Calculated properties

Rb4RuO5 in C2 / r2SCAN (remark: has imaginary modes) / most imaginary phonon frequency: -32 cm-1 / highest phonon frequency: 773 cm-1 / highest longitudinal phonon frequency at gamma: 773 cm-1